When RuZn4 (space group I4/m) is calculated with DFT-r2SCAN, the Zn quadrupolar coupling magnitude is 15.8 MHz and the highest Zn NQR frequency is 4.20 MHz. We ran DFT-r2SCAN on Ni9Ge4B2 (space group I-42m) and found that its B quadrupolar coupling magnitude is 0.750 MHz and its highest B NQR frequency is 0.376 MHz. We ran r2SCAN+U+rVV10 on orthorhombic Rb2CrBrCl3 (space group Aea2) and found that its Br quadrupolar coupling magnitude is 108 MHz and its highest Br NQR frequency is 54.1 MHz. We ran r2SCAN+U on monoclinic Zn2CoTeO6 (space group C2/c) and found that its Co quadrupolar coupling magnitude is 101 MHz, its highest Co NQR frequency is 21.0 MHz, its V_zz(Te) is -6.28 ×10²¹ V/m² and its Te quadrupolar asymmetry parameter η_Q is 0.06. We ran r2SCAN+U+rVV10 on monoclinic Cu2CoCl5 (space group Cm) and found that its Co quadrupolar coupling magnitude is 74.2 MHz and its highest Co NQR frequency is 15.4 MHz. When C3H4Cl2CuN2S (space group P21/c) is calculated with r2SCAN+rVV10, the S quadrupolar coupling magnitude is 25.2 MHz and the highest S NQR frequency is 12.7 MHz. We ran r2SCAN+U on orthorhombic MnCr2MoO8 (space group Cmmm) and found that its Cr quadrupolar coupling magnitude is 11.1 MHz, its highest Cr NQR frequency is 5.79 MHz, its V_zz(Mo) is -7.05 ×10²¹ V/m², its Mo quadrupolar asymmetry parameter η_Q is 0.11, its Mo quadrupolar coupling magnitude is 3.75 MHz and its highest Mo NQR frequency is 1.12 MHz. We ran r2SCAN+U+rVV10 on rhombohedral CsRb2Mn3Cl9 (space group R-3m) and found that its Rb quadrupolar coupling magnitude is 3.33 MHz and its highest Rb NQR frequency is 1.67 MHz.